Formula  Space group  Case  Theory  Result
trigonal yttrium oxysulphide  -  -  r²SCAN  highest mode slope 3.0 cm-1/GPa; highest mode Gruneisen parameter 0.80; least Gruneisen parameter of modes from 50 cm-1 0.76; bulk modulus 127 GPa
Pd3V2S8  #164  conduction electrons  HSE06 + spin-orbit coupling  Seebeck coefficient at 900 K (doping 1e+18 per cm³) -694 μV/K; Seebeck coefficient at 900 K (doping 1e+19 per cm³) -496 μV/K; Seebeck coefficient at 900 K (doping 1e+20 per cm³) -300 μV/K; Seebeck coefficient at 900 K (doping 1e+21 per cm³) -117 μV/K
MnGeTeO6  #163  -  r²SCAN+U  rms displacement along one axis at 0 K (Mn) 0.045 Å; rms displacement along one axis at 0 K (Ge) 0.034 Å; rms displacement along one axis at 0 K (Te) 0.028 Å; rms displacement along one axis at 0 K (O) 0.052 Å
CaCu3Co4O12  #204  -  r²SCAN+U  mean phonon frequency 408 cm-1; Debye temperature of the mean phonon frequency 783 K; widest phonon gap 90 cm-1; zero point energy 75.9 meV/atom; isochoric specific heat at 298 K 0.544 J/(g K)
Mg2OSe  Pmmn  electrons  r²SCAN + spin-orbit coupling  Seebeck coefficient at 600 K (doping 1e+18 per cm³) -463 μV/K; Seebeck coefficient at 600 K (doping 1e+19 per cm³) -277 μV/K; Seebeck coefficient at 600 K (doping 1e+20 per cm³) -142 μV/K; Seebeck coefficient at 600 K (doping 1e+21 per cm³) -64 μV/K
Sr3InCrO6  #167  T = 600 K  r²SCAN+U  cubic forces at classical thermal displacements percent of harmonic 20; four phonon percent of heat carrying phonons scattering 8; tunnelling percent of conductivity 19
CdAl4P4Se  #160  -  r²SCAN  powder d 16.4 pm/V; largest d with pump and harmonic polarised alike 25.4 pm/V; Miller ratio 0.069 pm/V
MgMnGe2O6  C2/c  -  r²SCAN+U and HSE06  strongest infrared line 739 cm-1; strongest infrared line's intensity 995 km/mol; total infrared intensity 5946 km/mol; highest polar longitudinal frequency 894 cm-1
CaAl2As2O7  #155  T = 600 K  r²SCAN  frequency below which heat is carried in 100 nm grains (50%) 76 cm-1; frequency below which heat is carried in 100 nm grains (90%) 210 cm-1
L21 Co2ZrSn  -  -  PBEsol  plasma energy (carriers by spin, majority) 3.0 eV; states at Fermi level (carriers by spin, majority) 0.21 per eV per atom; electron phonon coupling lambda (carriers by spin, majority) 0.21; transport electron phonon coupling (carriers by spin, majority) 0.23
CaLaO2(O2)  #8  -  r²SCAN  mean on site force constant (Ca) 108 N/m; mean on site force constant (La) 210 N/m; mean on site force constant (O) 173 N/m
Gd3SbO3  #12  -  r²SCAN and PBEsol  electronic permittivity 13.4; ionic permittivity 17.4; refractive index 3.66; birefringence 1.769; reflectance below the gap 0.326; electronic polarisability 26.0 Å³ per formula unit
Ba3Si2As4  #15  hole transport  HSE06 + spin-orbit coupling  Seebeck coefficient at 600 K (doping 1e+18 per cm³) 706 μV/K; Seebeck coefficient at 600 K (doping 1e+19 per cm³) 507 μV/K; Seebeck coefficient at 600 K (doping 1e+20 per cm³) 310 μV/K; Seebeck coefficient at 600 K (doping 1e+21 per cm³) 121 μV/K
Eu2H3Cl  P-3m1  -  HSE06  electronic permittivity 4.92; refractive index 2.22; birefringence 0.211; reflectance below the gap 0.143; electronic polarisability 12.8 Å³ per formula unit
antiperovskite Sc3SnC  -  C 1s core-level photoemission, reference: graphite, in space group 194  r²SCAN  binding energy from the Fermi level 281.71 eV; binding energy shift -2.69 eV; initial state part of the shift -1.32 eV; screening part of the shift -1.37 eV
Y3Mg7Ru  #194  -  r²SCAN  phonon energy below which half of the resistivity at 77 K lies 13 meV
TeO2 (tellurium dioxide)  #43  hole transport  HSE06 + spin-orbit coupling  Seebeck coefficient at 900 K (doping 1e+18 per cm³) 830 μV/K; Seebeck coefficient at 900 K (doping 1e+19 per cm³) 632 μV/K; Seebeck coefficient at 900 K (doping 1e+20 per cm³) 434 μV/K; Seebeck coefficient at 900 K (doping 1e+21 per cm³) 235 μV/K
Mg2GaO2(BO3)  #55  T = 300 K  r²SCAN  median speed (heat carriers along the worst direction) 3.4 km/s; median lifetime (heat carriers along the worst direction) 9.9 ps
Al2(HPO3)3 (aluminum phosphite)  #176  -  r²SCAN  highest polar longitudinal frequency 2538 cm-1
Sc2(TeO3)3 (scandium tellurite)  #14  -  r²SCAN  calculated least direct gap 3.86 eV; calculated band gap with spin-orbit coupling 3.74 eV
SiAs2Te4  #166  hole transport  HSE06 + spin-orbit coupling  Seebeck coefficient at 900 K (doping 1e+18 per cm³) -49 μV/K; Seebeck coefficient at 900 K (doping 1e+19 per cm³) -37 μV/K; Seebeck coefficient at 900 K (doping 1e+20 per cm³) 72 μV/K; Seebeck coefficient at 900 K (doping 1e+21 per cm³) 89 μV/K
VF5 (vanadium pentafluoride)  #62  -  r²SCAN+rVV10  energy above hull 0.0 meV/atom; cohesive energy 4.51 eV/atom; density 3.12 g/cm³
CaAl2O4 (monocalcium aluminate)  #173  -  r²SCAN  powder d 0.16 pm/V; largest d with pump and harmonic polarised alike 0.37 pm/V; Miller ratio 0.028 pm/V
IrAs3 (iridium triarsenide)  #204  -  r²SCAN  strongest infrared line 194 cm-1; strongest infrared line's intensity 460 km/mol; total infrared intensity 757 km/mol; highest polar longitudinal frequency 289 cm-1